Computed values

r²SCAN+rVV10 predicts that monoclinic Ba6AuP2N (space group P2_1/c) has a nearest neighbours (Ba–N) of 2.66 Å, a nearest neighbours (Ba–P) of 3.20 Å and a nearest neighbours (Ba–Au) of 3.21 Å.

r²SCAN+rVV10 predicts that KNa4I5 (space group Immm) has a nearest neighbours (Na–I) of 3.17 Å and a nearest neighbours (K–I) of 3.29 Å.

r2SCAN predicts that MgCuAuGa (space group F-43m) has a nearest neighbours (Cu–Ga) of 2.71 Å and a nearest neighbours (Mg–Au) of 2.71 Å.

r²SCAN+rVV10 gives monoclinic C3H5NO (space group P2_1/c) a nearest neighbours (H–N) of 1.02 Å, a nearest neighbours (C–H) of 1.08 Å and a nearest neighbours (C–O) of 1.25 Å.

r2SCAN gives ScFeRuSi2 (space group I-4m2) a nearest neighbours (Si–Si) of 2.34 Å, a nearest neighbours (Fe–Si) of 2.36 Å, a nearest neighbours (Ru–Si) of 2.36 Å and a nearest neighbours (Sc–Si) of 2.96 Å.

r2SCAN gives tetragonal TaNb14V (space group P4/mmm) a nearest neighbours (Nb–Nb) of 2.84 Å, a nearest neighbours (Nb–V) of 2.84 Å and a nearest neighbours (Ta–Nb) of 2.86 Å.

r2SCAN gives hexagonal Ti4SiAsN2 (space group P-6m2) a nearest neighbours (Ti–N) of 2.11 Å, a nearest neighbours (Ti–As) of 2.58 Å and a nearest neighbours (Ti–Si) of 2.66 Å.

r2SCAN gives rhombohedral Cu12VAs3S16 (space group R3c) a nearest neighbours (As–S) of 2.19 Å, a nearest neighbours (V–S) of 2.19 Å and a nearest neighbours (Cu–S) of 2.26 Å.

r2SCAN gives cubic ZrMoFe4 (space group F-43m) a nearest neighbours (Fe–Fe) of 2.44 Å, a nearest neighbours (Mo–Fe) of 2.88 Å and a nearest neighbours (Zr–Fe) of 2.88 Å.

r2SCAN predicts that V3CrMn4 (space group P4/mmm) has a nearest neighbours (V–Mn) of 2.58 Å and a nearest neighbours (Cr–Mn) of 2.63 Å.

r²SCAN+rVV10 predicts that monoclinic C8H6Br2HgN4 (space group P2_1/c) has a nearest neighbours (C–H) of 1.08 Å, a nearest neighbours (C–N) of 1.33 Å and a nearest neighbours (Hg–Br) of 2.54 Å.

r²SCAN+rVV10 predicts that monoclinic KLiGeCl4 (space group P2_1/m) has a nearest neighbours (Li–Cl) of 2.25 Å, a nearest neighbours (Ge–Cl) of 2.32 Å and a nearest neighbours (K–Cl) of 3.21 Å.

r2SCAN predicts that orthorhombic Mn2Fe4Ge2C (space group Fmmm) has a nearest neighbours (Fe–C) of 1.93 Å, a nearest neighbours (Mn–C) of 1.96 Å and a nearest neighbours (Mn–Ge) of 2.59 Å.

r2SCAN gives orthorhombic YCu6In6 (space group Immm) a nearest neighbours (Cu–Cu) of 2.67 Å, a nearest neighbours (Cu–In) of 2.72 Å and a nearest neighbours (Y–In) of 3.07 Å.

r2SCAN predicts that orthorhombic Ba2NbOS3 (space group Immm) has a nearest neighbours (Nb–O) of 2.02 Å, a nearest neighbours (Nb–S) of 2.48 Å and a nearest neighbours (Ba–S) of 3.12 Å.

r2SCAN predicts that tetragonal BaMg2PtGe (space group I4mm) has a nearest neighbours (Pt–Ge) of 2.57 Å, a nearest neighbours (Mg–Pt) of 2.76 Å and a nearest neighbours (Ba–Ge) of 3.45 Å.

r2SCAN gives rhombohedral TbOF (space group R-3m) a nearest neighbours (Tb–O) of 2.27 Å and a nearest neighbours (Tb–F) of 2.43 Å.

r²SCAN+rVV10 gives La2CoGaBi (space group P4/mmm) a nearest neighbours (Co–Ga) of 2.31 Å, a nearest neighbours (La–Co) of 2.64 Å and a nearest neighbours (La–Bi) of 3.50 Å.

r²SCAN+rVV10 gives triclinic C20H18F8I2N4O2 (space group P-1) a nearest neighbours (C–I) of 2.19 Å.

r2SCAN predicts that monoclinic Sr4Ca3Pt2 (space group C2/m) has a nearest neighbours (Ca–Pt) of 2.89 Å and a nearest neighbours (Sr–Pt) of 3.10 Å.

r2SCAN gives orthorhombic Rh3Al16 (space group Ccce) a nearest neighbours (Rh–Al) of 2.42 Å.

r2SCAN gives SmNiGa4 (space group Cmcm) a nearest neighbours (Ni–Ga) of 2.31 Å, a nearest neighbours (Ga–Ga) of 2.58 Å and a nearest neighbours (Sm–Ga) of 2.92 Å.

r2SCAN predicts that hexagonal TiRhGa (space group P-62m) has a nearest neighbours (Rh–Ga) of 2.56 Å and a nearest neighbours (Ti–Rh) of 2.70 Å.

r²SCAN+rVV10 gives triclinic Am(H2SO4)2(HSO4)2 (space group P-1) a nearest neighbours (H–O) of 0.99 Å, a nearest neighbours (S–O) of 1.44 Å and a nearest neighbours (Am–O) of 2.49 Å.